DFT results

crystal & system & method & remark & ¹¹B quadrupolar coupling constant CQ [MHz] & Voronoi spin population of the atom [electrons] \\
\hline
h-BN & defect pair of a B monovacancy and a C substitutional on N, at the measured lattice, charge -1, spin 1/2, about C1 symmetry, nucleus: B with 2 N at 1.44 to 1.55 Å and 1 C at 1.69 Å, 1.69 Å from the atom with the most spin & r2SCAN on HSE06 geometries & a lower, rearranged state exists & 3.40 & 0.039 \\